First-principles data

Crystal & Symmetry & Functional & Volume [Å³ per atom] \\
\hline
Na$_{3}$Fe$_{4}$CrO$_{9}$ & C2/c, no. 15 & r²SCAN+rVV10 & 12.2 \\